Calculated properties

At the rev-vdW-DF2 level, the saddle point for O migration into the Al-terminated (110) surface of Al3Ta (the most weakly bound atom of an adsorbed layer of 10.0 O atoms/nm² (7 per cell), with the others left on the surface, between its most stable site up to 2.15 Å deep and that 2.15 to 5 Å deep) shows an O height above the topmost atoms of the clean surface of -2.86 Å, a minimum O–Al interatomic distance of 1.79 Å, a minimum O–Ta interatomic distance of 2.07 Å, a d(O–O) to the nearest other atom of the adlayer of 4.00 Å and a Bader charge on O of -1.69 e. According to rev-vdW-DF2, an adatom of oxygen on the IrAl(110) surface terminated by a mixed aluminum–iridium layer (oxygen in the energetically favored site, area density 2.0 nm⁻²) has an O height above the topmost atoms of the clean surface of 1.03 Å, a minimum O–Al interatomic distance of 1.83 Å, a minimum O–Ir interatomic distance of 2.20 Å and a Bader charge on O of -1.39 e. At the rev-vdW-DF2 level, O in place of one Nb atom 4.6 Å below the Nb(110) surface (O relaxes off the site) shows an O height above the topmost atoms of the clean surface of -4.61 Å, an off-center displacement of O of 1.53 Å, a minimum O–Nb interatomic distance of 2.12 Å, a Bader charge on O of -1.28 e and a maximal displacement magnitude among host atoms of 0.36 Å. At the rev-vdW-DF2 level, interstitial O in the Ru(0001) subsurface (O coverage 5.2 atoms/nm² (3 per cell), most weakly bound atom at its most stable subsurface site within 2.15 Å of the surface, the rest staying adsorbed) shows an O height above the topmost atoms of the clean surface of -1.11 Å, a minimum O–Ru interatomic distance of 1.89 Å, a d(O–O) to the nearest other atom of the adlayer of 3.29 Å and a Bader charge on O of -0.88 e. At the rev-vdW-DF2 level, the transition state for diffusion of O into the Si-terminated C54-TiSi2(111) surface (axes a < b < c, the most weakly bound atom of an adsorbed layer of 10.3 O atoms/nm² (7 per cell), with the others left on the surface, between its most stable site up to 2.15 Å deep and that 2.15 to 4.3 Å deep) (remark: the clean surface is partly reconstructed) shows an O height above the topmost atoms of the clean surface of -3.97 Å, a minimum O–Si interatomic distance of 1.73 Å, a minimum O–Ti interatomic distance of 1.98 Å, a d(O–O) to the nearest other atom of the adlayer of 4.42 Å and a Bader charge on O of -1.62 e. At the rev-vdW-DF2 level, O-substituted Cu(100) (one host atom replaced in the top layer) (relaxed O position: off-site) shows an O height above the topmost atoms of the clean surface of 0.81 Å, an off-center displacement of O of 2.19 Å, a minimum O–Cu interatomic distance of 1.89 Å, a Bader charge on O of -0.96 e and a maximal displacement magnitude among host atoms of 0.20 Å. According to rev-vdW-DF2, the saddle point for O migration into the Si-terminated (111) surface of NiSi2 (3 O adatoms per cell (5.9 per nm²), the least tightly bound one between its lowest-energy adsorbed and absorbed (up to 2.58 Å deep) states, the rest staying on the surface) (remark: the layer reconstructs the surface, and other reconstructions may be lower; the saddle leads to a state with a displaced host atom) has an O height above the topmost atoms of the clean surface of -0.22 Å, a minimum O–Si interatomic distance of 1.72 Å, a minimum O–Ni interatomic distance of 2.02 Å, a d(O–O) to the nearest other atom of the adlayer of 2.69 Å and a Bader charge on O of -1.54 e. According to rev-vdW-DF2, Al/Ni-terminated NiAl(110) with O in a subsurface interstitial position (7 O adatoms per cell (10.0 nm⁻²), the most weakly bound one moved to its preferred site between 2.15 and 4.3 Å deep while the rest remain adsorbed) has an O height above the topmost atoms of the clean surface of -2.40 Å, a minimum O–Al interatomic distance of 1.86 Å, a minimum O–Ni interatomic distance of 2.01 Å, a d(O–O) to the nearest other atom of the adlayer of 3.97 Å and a Bader charge on O of -1.61 e. At the rev-vdW-DF2 level, the CoSi2(111) slab with one O atom substituted at the Co site 3.8 Å below its Si-terminated surface (relaxed O position: off-site) shows an O height above the topmost atoms of the clean surface of -3.59 Å, an off-center displacement of O of 1.13 Å, a minimum O–Si interatomic distance of 1.71 Å, a Bader charge on O of -1.61 e and a maximal displacement magnitude among host atoms of 0.37 Å. At the rev-vdW-DF2 level, subsurface interstitial O under the ferromagnetic Ni(111) surface (2.1 O atoms/nm², most stable site up to 2.15 Å deep) shows an O height above the topmost atoms of the clean surface of -0.62 Å, a minimum O–Ni interatomic distance of 1.83 Å, a Bader charge on O of -0.98 e and a change in the slab's magnetic moment of -0.4 μB. At the rev-vdW-DF2 level, a single oxygen atom substituted into the titanium lattice 4.5 Å beneath the (0001) face (relaxed O position: off-site) (remark: magnetic, but relaxed without spin) shows an O height above the topmost atoms of the clean surface of -3.37 Å, an off-center displacement of O of 2.04 Å, a minimum O–Ti interatomic distance of 2.04 Å, a Bader charge on O of -1.38 e and a maximal displacement magnitude among host atoms of 0.18 Å. At the rev-vdW-DF2 level, a single oxygen atom substituted into the platinum lattice 2.3 Å beneath the (111) face (relaxed O position: off-site) (remark: metastable, as the impurity lies over 1 eV lower away from the site) shows an O height above the topmost atoms of the clean surface of -2.71 Å, an off-center displacement of O of 1.45 Å, a minimum O–Pt interatomic distance of 1.99 Å, a Bader charge on O of -0.66 e and a maximal displacement magnitude among host atoms of 0.26 Å. According to rev-vdW-DF2, the O_Rh substitutional defect 0.8 Å beneath the Si-terminated MnP-type RhSi(011) surface (oxygen atom shifts off its nominal site on relaxing, crystal axes b < a < c) has an O height above the topmost atoms of the clean surface of 0.97 Å, an off-center displacement of O of 1.86 Å, a minimum O–Si interatomic distance of 1.72 Å, a Bader charge on O of -1.54 e and a maximal displacement magnitude among host atoms of 1.02 Å. At the rev-vdW-DF2 level, a single oxygen atom substituted into the palladium lattice 3.9 Å beneath the (100) face (relaxed O position: off-site) shows an O height above the topmost atoms of the clean surface of -3.23 Å, an off-center displacement of O of 1.13 Å, a minimum O–Pd interatomic distance of 1.99 Å, a Bader charge on O of -0.66 e and a maximal displacement magnitude among host atoms of 0.09 Å. At the rev-vdW-DF2 level, O in place of one Ta atom 0.9 Å below the N-terminated ε-TaN(10-11) surface (O relaxes off the site) (remark: a host atom moved far off its site; metastable, as the impurity lies over 1 eV lower away from the site) shows an O height above the topmost atoms of the clean surface of 0.12 Å, an off-center displacement of O of 2.26 Å, a minimum O–Ta interatomic distance of 1.96 Å, a Bader charge on O of -1.05 e and a maximal displacement magnitude among host atoms of 1.21 Å. At the rev-vdW-DF2 level, interstitial O in the subsurface of Si-terminated IrSi(011) (axes b < a < c, 1.3 O atoms/nm², most stable site 2.15 to 4.3 Å deep) (remark: a whole plane shifted sideways, so it may depend on the slab's size) shows an O height above the topmost atoms of the clean surface of -3.37 Å, a minimum O–Si interatomic distance of 1.71 Å and a Bader charge on O of -1.48 e.